Computed values

## antipolar orthorhombic (Pbca) ZrO2 with Mg on 6.25% of the cation sites and compensating vacancies on 3.12% of the O sites, clamped to the polar phase's (111) plane at +2% biaxial strain, in its own lowest orientation, one quasi-random Zr30Mg2O62 cell
r²SCAN+rVV10 results
remark: not checked against measurements
energy difference with respect to the film in the monoclinic phase: 8.8 meV per formula unit

## hexagonal Zr (space group P6<sub>3</sub>/mmc, no. 194), [2-1-10] tensile deformation with full transverse and shear relaxation
r2SCAN results
stored elastic energy at 1% elongation: 0.8 meV atom⁻¹
stored elastic energy at 2.5% elongation: 4.9 meV atom⁻¹
stored elastic energy at 3.8% elongation: 10.6 meV atom⁻¹
stored elastic energy at 4.4% elongation: 13.9 meV atom⁻¹
stored elastic energy at 5% elongation: 17.4 meV atom⁻¹
stored elastic energy at 5.3% elongation: 19.3 meV atom⁻¹

## C on N's site with added H near the interface of pseudomorphic Al0.25Ga0.75N on GaN(0001), 4.2 Å into the GaN from interface 1, the Ga face, (0001), of GaN against Al0.25Ga0.75N
HSE06 results
remark: one site in one model
total spin magnetisation in charge state 0: 0.00 Bohr magnetons

## substitutional Hf on the Si site near the interface of orthorhombic Hf<sub>0.5</sub>Zr<sub>0.5</sub>O<sub>2</sub>(100) on amorphous SiO<sub>2</sub>, site in the amorphous SiO<sub>2</sub> film, 1.0 Å off interface 2, CN = 5 (O)
HSE06 results
remark: one site in one model
total spin magnetisation in charge state 0: 0.00 Bohr magnetons
closest-neighbor bond length of the Hf atom, to O, charge state 0: 1.969 Å
IAO charge of the Hf atom, charge state 0: 1.57 e